monoclinic Hf₂ZrTiS₈ [P2/m, no. 10], under uniaxial strain of +4.5% in the [010] direction by PET-OMat-S+D3(BJ) (machine-learned potential) → energy relative to the unstrained cell 15.80 meV/atom, uniaxial stress, positive in tension 5.302 GPa